First-principles data

1. rhombohedral MgHgSe₂ (No. 160): HSE06@PBE calculated band gap 1.1 eV
2. trigonal GaAl₂BN₄ (No. 156): HSE06@PBE calculated band gap 4.9 eV
3. trigonal Al₄Se₃S (No. 156): GW (G₀W₀@PBE) calculated band gap 2.1 eV
4. orthorhombic HfWO₅ (No. 31), +0.5% equibiaxial strain in (010): PBE calculated band gap 0.7 eV
5. orthorhombic AgTaS₃ (No. 38): LDA calculated band gap 0.0 eV
6. orthorhombic GaAl₇ (No. 65), -2% [010] uniaxial strain: PBEsol calculated band gap 0.0 eV
7. RuNiAl2 (P4/mmm), -1% uniaxial strain along [100]: r2SCAN calculated band gap 0.0 eV
8. orthorhombic Ba₂Ta₂O₇ (No. 74), under biaxial strain of +2.25% in the (010) plane, other dimensions fixed: HSE06@PBE calculated band gap 4.7 eV
9. hexagonal AlBNSb (No. 187): PBE+D3 calculated band gap 0.0 eV
10. trigonal In₂O₃ (No. 164): GW (G₀W₀@PBE) calculated band gap 1.3 eV [observed: In2O3 (bixbyite, Ia-3): band gap = 2.9 eV]
11. parascandolaite (KMgF₃): LDA calculated band gap 6.6 eV
12. SnSiO4 (Cmmm): GW (G₀W₀@LDA) calculated band gap 4.3 eV
13. rhombohedral Ti₄VCN₄ (No. 160): LDA calculated band gap 0.0 eV
14. beta-TaNO (P21/c), +1.6% biaxial strain in the (010) plane, other dimensions held: LDA calculated band gap 1.9 eV [observed: unstrained TaNO (P21/c): band gap = 2.29 eV]
15. rhombohedral Fe₅NiO₈ (No. 166), +0.5% equibiaxial strain in (0001): LDA (remark: not the ground state) calculated band gap 0.0 eV
16. Mg4SSe2Te (Amm2): PBE+D3(BJ) calculated band gap 1.9 eV